compound  symmetry  theory  result
BrHIPr  P-3m1, No. 164  r2SCAN+rVV10  m* of holes parallel to the (001) plane 1.3 m0; effective hole mass along the crystallographic c axis 2.6 m0
Ti3Ni3PdAs4  Pm  r2SCAN  Ti 3d PDOS per atom integrated over occupied states 3.0; E_F-referenced center of mass of the occupied Ti 3d partial DOS -2.31 eV; Ni 3d PDOS per atom integrated over occupied states 8.9; E_F-referenced center of mass of the occupied Ni 3d partial DOS -2.27 eV; Pd 4d PDOS per atom integrated over occupied states 9.1; E_F-referenced center of mass of the occupied Pd 4d partial DOS -4.30 eV
CdGaNO  Pca2_1, No. 29  r2SCAN  elastic stiffness C11 227 GPa; elastic stiffness C12 122 GPa; elastic stiffness C13 93.6 GPa; elastic stiffness C22 243 GPa; elastic stiffness C23 103 GPa; elastic stiffness C33 232 GPa
Sr2Au3Sn  Pmm2  r2SCAN  N(E_F) with SOC 0.35 per eV per atom